Simulation summary

Calculations on K2NaVBr6 (space group Fm-3m) with HSE06 yield a largest sphere-integrated V moment magnitude of 1.83 μ_B.